Computed values

Cd4Te3Se (space group I-42m); r2SCAN; magnetic moment 0.00 μB per atom
TlCu7In8S16 (space group I-4); r2SCANh; magnetic moment 0.00 μB per atom
mercury nickel oxide (HgNi<sub>2</sub>O<sub>4</sub>) (space group I4<sub>1</sub>/amd); r2SCAN+U+rVV10; magnetic moment 0.00 μB per atom
Sn<sub>2</sub>ZnMgAs<sub>2</sub>P<sub>2</sub> (space group C2); r2SCAN; magnetic moment 0.00 μB per atom
barium tungsten oxide (Ba<sub>7</sub>W<sub>4</sub>O<sub>19</sub>) (space group C2/m); r2SCAN; magnetic moment 0.00 μB per atom
barium cadmium arsenide (Ba<sub>2</sub>CdAs<sub>2</sub>) (space group Cmc2<sub>1</sub>); optB86b-vdW; magnetic moment 0.00 μB per atom
V11Cr4 (space group P42/mnm); r2SCAN; magnetic moment 0.00 μB per atom
β-silver molybdate; HSE06; magnetic moment 0.00 μB per atom